DFT results

* bare (111) surface of cubic bixbyite In2O3, surface In atom (bonded to 4 O, and to Cl of the adsorbate; 0.8 Å below the adsorbate-free surface's top heavy atom) beside reacted TiCl4 (split into Cl3Ti (on In and O) and Cl (on In)), adsorption density 0.56 nm⁻²: PBEsol ΔSCF on r2SCAN+rVV10 geometries (remark: its lab check passed, but had no case like this; its calibration, in a metal, may not carry over; other products may be lower) core-level In 3d5/2 binding energy (from the vacuum level of the adsorbate-free surface, calibrated to one measured line) 449.55 eV